First-principles data

A Cl atom (in Cl2H2HfN; bonded to Hf; one of 2 alike) of the adsorbed product of the step O-HfCl3* + NH3 → O-HfCl2(NH2)* + HCl (earlier: HfCl4 binds at O-H and loses Cl as HCl) on α-cristobalite SiO2 (101) with silanol number α_OH = 4.9 nm⁻² (single silanols) (adsorbate coverage of 0.61 per nm²) was studied in PBEsol ΔSCF on r²SCAN+rVV10 geometries (remark: its lab check passed, but had no case like this; the product may have lower forms), where its Cl 2p3/2 BE (vs. E_vac of the adsorbate-free surface, one-point calibration to experiment) equals 204.81 eV.
Within HSE06 ΔSCF on r²SCAN geometries, a Zn atom (neighbours O at 1.85, 1.89 and 1.93 Å; nearest metal Ga at 3.00 Å; 3.32 Å from the defect) at an O vacancy (charge +2; the missing O was bonded to 1 Ga and 2 Zn; nearest metals Zn at 1.9 Å, Ga at 2.1 Å, Zn at 2.6 Å, Zn at 2.8 Å and Zn at 3.3 Å) in amorphous-phase InGaZnO4 (remark: not checked against measurements; a learned potential made the glass; without the cell's charged background, about 0.2 eV higher per unit of positive charge) is found to have a Zn 2p BE shift vs. mean Zn BE of the defect-free film of 0.35 eV.